1. PbSeO3 (P21/m): HSE calculated band gap Eg 4.1 eV; vs measured: band gap 3.17 eV